Computed values

r2SCAN run on Ta4In [I4/m], (001) surface, 6.9 Å film finished: work function = 3.7 eV
HISS run on (100)-oriented W2Al5 surface [P4/mbm], d_slab = 13.7 Å finished: work function = 4.8 eV
PBEsol run on TiIrAu, (100) slab, ca. 13 Å thick, in the ordered crystal's own setting, outermost Au sites occupied by Pt finished: work function = 4.8 eV
AM05 run on (110)-oriented Pt3Au surface [Pmmm], d_slab = 9.1 Å finished: work function = 5.6 eV